DFT results

compound, symmetry, functional, remark, formation energy referenced to the Pm3̄m phases of VCo and VOs [meV atom⁻¹]
V₂CoOs, P4/mmm, OFR2, doubtful: it includes the strain energy of another functional's geometry, -32.50
V₄CoOs₃, Im3̄m, r2SCAN, doubtful: the reference from which the result counts may be unsound, -46.32